{"compound": "Nb3W2Mo", "space_group": "P2/m", "system": "+0.75% [001] uniaxial strain", "method": "r2SCAN", "remark": "without LO-TO splitting", "highest zone-center phonon [cm-1]": 243}
{"compound": "Zr2Te3SeCl4", "space_group": "Cm", "method": "r2SCAN0", "volume [Å³/atom]": 30.1}